{"compound": "tetragonal CaNi4Si2", "space_group": "P42/mnm, no. 136", "method": "hybrid DFT (HSE06)", "calculated band gap [eV]": 0.0}
{"compound": "orthorhombic Zr2Zn3", "space_group": "Cmcm, no. 63", "system": "(001) surface plane, 4.2 Å slab", "method": "DFT (PBEsol)", "calculated band gap [eV]": 0.0}